Simulation summary

Crystal & Symmetry & Case & Functional & Result \\
\hline
Li$_{4}$SCl$_{2}$ & R$\bar{3}$m, rhombohedral & - & r²SCAN & magnetic moment per atom 0.00 μB per atom \\
NaInTe2 & R-3m & - & r2SCAN+rVV10 & magnetic moment per atom 0.00 μB per atom \\
thallium fluoride-II & - & - & the Bethe-Salpeter equation (on r2SCAN's bands) & Bethe-Salpeter binding energy E$_{b}$ of the first singlet exciton 0.315 eV; first bright exciton energy above S$_{1}$ 0.000 meV; total oscillator strength density of the lowest-lying bright exciton 3.61 per nm³; oscillator strength of the first bright exciton along its strongest polarization direction 10.8 per nm³ \\
Chevrel phase LiMo$_{6}$S$_{8}$ & - & wavelength: 555, thickness: 200 & PBEsol, from the optical spectrum & conduction-electron plasma energy 1.79 eV \\
strontium platinum sulfide SrPtS & Cmc2$_{1}$, orthorhombic & - & r²SCAN & enthalpy of formation -1.37 eV per atom \\
K$_{4}$OI$_{2}$ & I4/mmm, tetragonal & - & r2SCAN+rVV10 & enthalpy of formation -1.53 eV per atom \\
PdAgZn$_{2}$ intermetallic & Fm$\bar{3}$m, cubic & - & r2SCAN, from the optical spectrum & conduction-electron plasma energy 9.03 eV \\
strontium mercury sulfide SrHgS$_{2}$ & C2/m, monoclinic & temperature: 300 & Boltzmann equation in PET-MAD (on a structure that the potential relaxed and DFT didn't) & phonon mean free path at 50% cumulative lattice thermal conductivity at room temperature (BTE, machine-learning potential) 23.8 nm \\
Sc3BeC4 & Immm & - & PBEsol & magnetic moment per atom 0.00 μB per atom \\
lanthanum zinc antimonide LaZnSb$_{2}$ & P4/nmm, tetragonal & - & r²SCAN & magnetic moment per atom 0.00 μB per atom \\
LaPdBi intermetallic & P6$_{3}$mc, hexagonal & - & r²SCAN & average volume per atom 26.4 Å^3/atom \\
LiZrOsSn intermetallic & F$\bar{4}$3m, cubic & - & r²SCAN & average volume per atom 17.0 Å^3/atom \\
HfZrAu$_{2}$Ga$_{2}$ intermetallic & P$\bar{6}$m2, hexagonal & - & r²SCAN & mass per unit volume 12.12 g/cc; energy relative to competing phases -14 meV atom⁻¹; E$_{coh}$ 4.74 eV per atom; density of states at the Fermi level 0.29 per eV per atom \\
InHfS2 & R-3m & wavelength: 633, thickness: 10 & PBEsol & b* (yellowness/blueness) -9; CIE 1976 a,b chroma 13; fraction of incident solar radiation absorbed by a flat surface 51 %; visible light transmission (VLT) at 10 nm film thickness 39 %; width of the hyperbolic energy window 0.65 eV; reflectivity difference ΔR between polarisations at λ = 633 nm 27 points \\
potassium magnesium hydride & Pm$\bar{3}$m, cubic & - & the Bethe-Salpeter equation (on r2SCAN's bands) & Bethe-Salpeter binding energy E$_{b}$ of the first singlet exciton 0.747 eV; first bright exciton energy above S$_{1}$ 0.000 meV; splitting between the lowest singlet and the first non-dark singlet 0.000 meV; total oscillator strength density of the lowest-lying bright exciton 41.23 per nm³; oscillator strength of the first bright exciton along its strongest polarization direction 41.2 per nm³; E(S$_{1}$) − E(T$_{1}$) 599.3 meV \\
Ti$_{3}$Cu intermetallic & P4/mmm, tetragonal & - & r²SCAN & enthalpy of formation -0.05 eV per atom \\